## Be8GaSn7As16 (I-4)
r²SCANh results
net magnetic moment μ: 0.00 Bohr magnetons per atom

## AlAsSe3 (No. 36)
rev-vdW-DF2 results
net magnetic moment μ: 0.00 Bohr magnetons per atom

## CaTaO2N (Pmc21)
r²SCAN+rVV10 results
net magnetic moment μ: 0.00 Bohr magnetons per atom

## SrGd2BeO5 (No. 33)
r²SCAN results
remark: the magnetic order is undecided
net magnetic moment μ: 0.00 Bohr magnetons per atom

## Nd6OsTe2 (No. 189)
r²SCAN results
remark: 4f moments left out
net magnetic moment μ: 0.00 Bohr magnetons per atom

## LaOS (No. 64)
r²SCAN results
net magnetic moment μ: 0.00 Bohr magnetons per atom

## cubic Pb2MgTeO6
HSE results
net magnetic moment μ: 0.00 Bohr magnetons per atom

## CaLu2O4 (No. 62)
r²SCAN results
net magnetic moment μ: 0.00 Bohr magnetons per atom

## TiNb3Al2C2 (No. 156)
r²SCAN results
net magnetic moment μ: 0.00 Bohr magnetons per atom

## Ba2MgF6 (No. 139)
r²SCAN results
net magnetic moment μ: 0.00 Bohr magnetons per atom

## LiSn2Se3 (No. 71)
r²SCAN+rVV10 results
net magnetic moment μ: 0.00 Bohr magnetons per atom

## Ca5Ag3 (I4/mcm)
r²SCAN results
net magnetic moment μ: 0.00 Bohr magnetons per atom